Mg2Sc2Au3Zn [P-4m2], Pb-on-Mg substitution, 1 in every 8 substituted by PBEsol → ΔE_sub 0.82 eV
Zn8S3Se2Te3 [Pm], P substituting for Se (site 2 of 2), 1 in 4 by SevenNet-0 (machine-learned potential) → ΔE_sub 1.17 eV
Cu2ZnAlTe4 [I-42m] by LDA → average DOS within approximately ±0.4 eV of the Fermi level 0.445 states/eV per atom
Ta2NbSbO10 [Cm], neutral O vacancy (site 1 of 8), 28 atoms/cell by r²SCAN → calculated largest energy gap near the Fermi level 2.652 eV, calculated E_gap (HOMO-LUMO) 2.652 eV
YGaSe2 [R-3m], (11-20) surface, 8.1 Å film by HSE06 → surface energy σ 0.59 J/m^2
CaNi3Si2 [P6/mmm], Sr-on-Ca substitution, 1 in every 6 substituted by LDA → average DOS within approximately ±0.4 eV of the Fermi level 0.559 states/eV per atom
LiLa2FeO6 [R-3], Sc-on-Fe substitution, 1 in every 4 substituted by TPSSh (remark: not the ground state; doubtful: the run may have ended in a false, metastable or unconverged electronic or spin state) → calculated largest energy gap near the Fermi level 1.047 eV, net spin magnetisation per cell 11 μ_B, maximum site-projected spin moment 2.478 μ_B
KCd2F5 [Immm], Br-on-F substitution (3-fold site), 1 in every 20 substituted by r2SCAN+D4 (remark: doubtful: it includes the strain energy of another functional's geometry) → ΔE_sub 2.90 eV
TaB2 [P-3m1], Al-on-Ta substitution, 1 in every 18 substituted by r2SCAN+SOC → average DOS within approximately ±0.4 eV of the Fermi level 0.305 states/eV per atom
Zr4BN2 [P21/m], neutral N interstitial, 28-atom cell, from the pure elements by PBEsol (remark: doubtful: it relaxed to a cell whose proportions differ from the given one's by over 8%) → formation energy E_f -2.71 eV
La3Pt2Ge4 [C2/m] by PBEsol → bulk modulus K 93 GPa
matlockite-type BaFI [P4/nmm], (100) surface, 4.6 Å film by HSE06 → calculated Eg^dir 5.104 eV
Mn2Ge(001) surface [I4/mmm], 12.3 Å thick film by HSE06 → calculated bandgap 0.00 eV
Fe13Ge3 [Pm-3m], Pt substituting for Fe (site 1 of 4), 1 in 26 by PBEsol+DMFT → largest local d moment surviving at long times in the paramagnet 2.259 μ_B, maximum instantaneous local moment of a d shell 2.559 μ_B
In4Ga3P6As [R3m], B-on-Ga substitution (site 1 of 3), 1 in every 9 substituted by PET-MAD-S 1.6 (machine-learned potential) → ΔE_sub 2.10 eV
AlB5N6 [C2] by MACE-MPA-0 (machine-learned potential) → volume 6.6 A^3/atom
UCu2Si2 [I4/mmm], La-on-U substitution, 1 in every 5 substituted by BEEF-vdW → average DOS within approximately ±0.4 eV of the Fermi level 0.895 states/eV per atom, near-EF spin polarization 68.34 %, net spin magnetisation per cell 9.921 μ_B, maximum site-projected spin moment 2.256 μ_B
CaZnO2 [P3121], (10-10) surface, 15.7 Å film by r²SCAN → surface energy σ 1.06 J/m^2
NiAgCu4 [P-3m1] by r²SCAN → cell parameter a 2.606 Å, length of lattice vector c 12.60 Å, crystallographic density Dx 9.429 g/cm³, mean nearest-neighbour (NN) spacing 2.513 Å, smallest interatomic separation 2.483 Å
KNbO3 [P4mm] by HSE06 → calculated largest energy gap near the Fermi level 2.996 eV, calculated E_gap (HOMO-LUMO) 2.996 eV
Li2BeSiSe4 [I-4] by HSE06 → E_f -0.99 eV atom⁻¹
MnFeSi [P3m1], neutral Fe vacancy (next to 2 Mn and 6 Si), 36-site supercell, all Δμ = 0 relative to the elemental phases by r2SCAN+rVV10 (remark: not the ground state; doubtful) → formation energy E_f 1.94 eV
Hg3Zn5S4Te4 [Pm], Sb substituting for Te (site 4 of 4), 1 in 8 by HSE06 → ΔE_sub 1.74 eV
ordered FeAsTe0.5Se0.5 [P-1] by PET-OMat-S (machine-learned potential) → E_f -0.28 eV atom⁻¹
tetragonal zircon BiVO4(100) surface, 7.3 Å thick film by r²SCAN → surface energy σ 0.35 J/m^2
Sc2S3 [R-3], Ti-on-Sc substitution (site 1 of 3), 1 in every 12 substituted by DSH → calculated largest energy gap near the Fermi level 2.745 eV, calculated E_gap (HOMO-LUMO) 2.745 eV, net spin magnetisation per cell 1 μ_B, maximum site-projected spin moment 0.843 μ_B [measured: undoped Sc2S3 (Fddd): band gap = 2.78 eV]
As5P [Aem2], two-dimensional (2D) nanosheet, number of layers: 1 by HSEsol → calculated Eg^dir 1.076 eV
Ca6Ir6Al2Ga [Immm] by MS1 (remark: doubtful: it includes the strain energy of another functional's geometry) → energy of mixing ΔE_mix (reference states: Ca2Ir2Ga and Ca2Ir2Al, both in space group Immm) -0.172 meV per atom
SrCa3Ge2 [Pmc21], (110) surface, 8.5 Å film by HSE12s → electron affinity 2.24 eV
CoCrAs2(100) surface [Pmn21], 3.5 Å thick film by HSE06 → average DOS within approximately ±0.4 eV of the Fermi level 0.254 states/eV per atom, near-EF spin polarization 69.37 %, maximum site-projected spin moment 3.266 μ_B
ordered Ba0.5Sr0.5PdP [P-3m1] by MS2 → average DOS within approximately ±0.4 eV of the Fermi level 0.472 states/eV per atom
Nb5Se2 [I4/mmm], sheet, 1 layer by r2SCAN+D3(BJ) → mean nearest-neighbour (NN) spacing 2.744 Å, thickness excluding van der Waals radii 8.943 Å, cell parameter a 3.348 Å